DFT results

formula, symmetry, system, theory, remark, surface energy [J/m²]
Zr₂Co₂Zn, "Immm, No. 71", (001) face, r²SCAN, -, 2.07
Sc3Fe7B2, R-3m, (01-15) surface, r²SCAN, -, 2.31
TlUO3, Pm-3m, (100) surface, r²SCAN, may be polar, 0.86
NaAu₄F₅, "I4/m, No. 87", (112) face, r²SCAN+rVV10, perhaps lowered by a distortion, 0.32